DFT results

| formula | theory | remark | segregation energy from the same defect in bulk RhAl (negative if bound) [eV] |
|---|---|---|---|
| Σ3 (111)[1-10] symmetric tilt grain-boundary diffusion of the substitutional Ru–vacancy pair, vacancy on Rh sites, in CsCl-type RhAl | DFT-PBEsol | not checked against measurements | -0.07 |